Task: estimate the PBEsol+DMFT at 600 K with U = 6.3 eV and a fixed double counting result for CoPdS₂ [C2, No. 5] (u: 6.3, double counting: fixed, bands: pbesol, kelvin: 600).
Answer: magnetic ions' share of the states at the poorer edge of the gap by DMFT, taken as 0 if there is no gap or a wide band sets it 0.00 %

Q: What does r2SCAN meta-GGA give for Sm₂Co₂Si₂B [C2/m, No. 12] (remark: 4f moments left out)?
A: The net magnetic moment is 0.00 μB/atom.

Q: What does r2SCAN+U give for BaLa₂MnO₆ [C2/m, No. 12] (remark: the magnetic order is undecided)?
A: The largest atomic moment is 2.68 μB, the magnetisation is 0.22 T and the lead of parallel spins over the best other order is 0.0 meV per magnetic atom.

Task: estimate the r2SCAN+rVV10 result for PtV2Te3 [P3m1].
Answer: density 7.99 g/cm³, energy above competing phases 185 meV/atom, cohesive energy 4.30 eV/atom and states at Fermi level 0.41 per eV per atom

Q: What does r2SCAN meta-GGA give for NaAlTe2 [I-42d]?
A: The formation energy is -0.84 eV/atom.

Task: estimate the r2SCAN meta-GGA result for ZrCrSi [P-62m] (no spin).
Answer: bulk modulus 174 GPa

Task: estimate the r2SCAN meta-GGA result for Gd3In5O12 [P-3m1].
Answer: volume 14.2 Å³/atom

Task: estimate the r2SCAN+U result for Cd₂Mn₃O₈ [C2/m, No. 12].
Answer: bulk modulus 157 GPa

Q: What does r2SCAN+D4 give for 2H-WS2 [P63/mmc]?
A: The net magnetic moment is 0.00 μB/atom.

Q: What does r2SCAN+U give for NbW3O8 [Pmmm]?
A: The volume is 11.8 Å³/atom.

Q: What does r2SCAN+rVV10 give for TcCCl7 [Cc]?
A: The largest atomic moment is 1.79 μB, the magnetisation is 0.00 T and the lead of parallel spins over the best other order is -42 meV per magnetic atom.

Task: estimate the r2SCAN meta-GGA result for InNbO₃ [Cc, No. 9].
Answer: volume 15.1 Å³/atom

Q: What does r2SCAN meta-GGA give for Th₃Ni₃Bi₄ [R3m, No. 160]?
A: The computed band gap is 0.00 eV.

Q: What does r2SCAN+rVV10 give for spinel MgSc2Se4 [Fd-3m]?
A: The net magnetic moment is 0.00 μB/atom.

Q: What does r2SCAN+rVV10 give for Ge₂Si₃Se₅ [P1̄, No. 2]?
A: The net magnetic moment is 0.00 μB/atom.

Task: estimate the r2SCAN+U result for Cr₂NbO₆ [P4̄2₁m, No. 113] (remark: the magnetic order is undecided).
Answer: largest atomic moment 2.27 μB, magnetisation 0.62 T, size of the spin polarisation at Fermi level 100 % and lead of parallel spins over the best other order 0.2 meV per magnetic atom

Q: What does r2SCAN meta-GGA give for PbSi₆ [R3̄m, No. 166]?
A: The volume is 21.1 Å³/atom.

Task: estimate the r2SCAN+rVV10 result for Cs₃Eu₂Cl₉ [P3̄m1, No. 164].
Answer: volume 32.5 Å³/atom

Task: estimate the r2SCAN+U+rVV10 result for Ta₂VO₇ [Cmmm, No. 65].
Answer: volume 12.4 Å³/atom

Q: What does r2SCAN+rVV10 give for Mn₂Rh₂S₅ [P3m1, No. 156]?
A: The volume is 17.5 Å³/atom.

Task: estimate the r2SCAN+rVV10 result for Zn₃Sb₂As₄ [I4₁22, No. 98].
Answer: formation energy -0.06 eV/atom

Q: What does r2SCAN meta-GGA give for AgBI₄ [P4̄2c, No. 112]?
A: The net magnetic moment is 0.00 μB/atom.

Q: What does r2SCAN+rVV10 give for lead(II) chromate [I4₁/amd, No. 141]?
A: The density is 5.83 g/cm³, the energy above competing phases is 18 meV/atom and the cohesive energy is 4.82 eV/atom.
Experiment gives PbCrO4 (P21/c) a cohesive energy of 2519.2 kJ/mol (standard enthalpy of atomisation at 298 K). Experiment gives PbCrO4 (crocoite, P21/c) a density of 6 g/cm³ (specific gravity).

Q: What does r2SCAN meta-GGA give for Al₂AsP [I4̄2d, No. 122]?
A: The bulk modulus is 83 GPa.